Simulation summary

When a neutral tellurium-on-sulfur antisite (Te_S) (next to 1 Sn and 2 Te) in a sheet of S4SnTe (simulation box of 36 atoms) is calculated with rev-vdW-DF2 (remark: doubtful), the conduction band minimum below the vacuum level is 5.4 eV. When a (1 0 0)-oriented monoclinic InPS2Se2 surface in C2, monoclinic (5.9-Å-thick slab) is calculated with DFT-LDA, the conduction band minimum below the vacuum level is 4.6 eV. We ran DFT (PBEsol) on a (0 1 0)-oriented monoclinic Ga3NPSb surface in Cm, monoclinic (3.7-Å-thick slab) and found that its conduction band minimum below the vacuum level is 3.7 eV. We ran r2SCAN meta-GGA on the (010) surface of CaBiS2Br in C2/m (8.0 Å film) and found that its conduction band minimum below the vacuum level is 3.5 eV. We ran rev-vdW-DF2 on a (1 1 0)-oriented monoclinic AlBiS2 surface in P2/c, monoclinic (9.6-Å-thick slab) and found that its conduction band minimum below the vacuum level is 4.9 eV. When a (1 0 0)-oriented orthorhombic I5In4Tl surface in Immm, orthorhombic (4.8-Å-thick slab) is calculated with HSE06 hybrid DFT, the conduction band minimum below the vacuum level is 2.3 eV. When a (1 1 0)-oriented monoclinic BK3P2 surface in C2/c, monoclinic (12.3-Å-thick slab) is calculated with r2SCAN meta-GGA, the conduction band minimum below the vacuum level is 1.1 eV. We ran HISS+SOC on a (11-20)-oriented film of CMgN2 (thickness ≈ 8 Å, Ba substituted for the outermost Mg) and found that its conduction band minimum below the vacuum level is 0.6 eV. When a sheet of NpSeO5 in P21/m (1 layer) is calculated with rVV10, the conduction band minimum below the vacuum level is 5.7 eV. We ran HSE06+D3 on a sheet of BiSe2 in C2/m (1 layer) and found that its conduction band minimum below the vacuum level is 4.0 eV. We ran HISS+SOC on the (001) surface of BaAsF in Cmcm (6.5 Å film) (remark: doubtful: this k-mesh is coarse for a metal) and found that its conduction band minimum below the vacuum level is 3.0 eV. When a (1 1 0)-oriented tetragonal STi surface in I41md, tetragonal (11.3-Å-thick slab) is calculated with WC, the conduction band minimum below the vacuum level is 3.0 eV. We ran DFT (PBEsol) on the (11-20) surface of Y2CF2 in P-3m1 (5.4 Å film) and found that its conduction band minimum below the vacuum level is 2.5 eV. When the (010) surface of In3BAs2Sb2 in Cm (10.5 Å film) is calculated with HISS+SOC, the conduction band minimum below the vacuum level is 3.9 eV. We ran HSE06 hybrid DFT on a (1 1 0)-oriented cubic Cl3FrTl surface in Fm-3m, cubic (11.7-Å-thick slab) and found that its conduction band minimum below the vacuum level is 4.7 eV. When an atomically thin sheet of monoclinic GaIn7Se8 in Cm, monoclinic (2-layer) is calculated with r²SCAN+D3(BJ) (remark: doubtful), the conduction band minimum below the vacuum level is 4.3 eV.